Computed values

At the PW6B95-D3(BJ)//ωB97X-D3(BJ) level, an intermediate of the gas-phase reaction Ru(C2H5)Cp(CO)2 + C6H5OH → Ru(OC6H5)Cp(CO)2 + C2H6 (singlet, whose only reacting bonds are the old Ru-C and the new H-C, off the path; second reactant: a molecular model of a phenolic hydroxyl; surface modeled: an oxidised carbon mask, or a resist) (remark: not checked against measurements) shows an enthalpy at 298 K relative to the separated reactants of 145.5 kJ/mol. According to PBE0-D3(BJ)//ωB97X-D3(BJ), the entrance complex for the Al(C2H4)(C2H5)2 + OH abstraction channel of the gas-phase O + Al(C2H5)3 reaction (triplet spin state) (remark: not checked against measurements) has an enthalpy at 298 K relative to the separated reactants of -204.1 kJ/mol. According to PBE0-D3(BJ)//ωB97X-D3(BJ), the reactant complex of the gas-phase insertion Pt(MeCp)(CH3)3 + GeH2 → Pt(GeH2CH3)(MeCp)(CH3)2 (singlet spin state) (remark: not checked against measurements) has an enthalpy at 298 K relative to the separated reactants of -132.8 kJ/mol. At the PW6B95-D3(BJ)//ωB97X-D3(BJ) level, the product complex of the gas-phase abstraction Ru(dmbd)(CO)3 + O → Ru(CH3C(CH2)C(CH2)CH2)(CO)3 + OH (triplet; dmbd: 2,3-dimethylbutadiene) (remark: not checked against measurements) shows an enthalpy at 298 K relative to the separated reactants of -156.7 kJ/mol.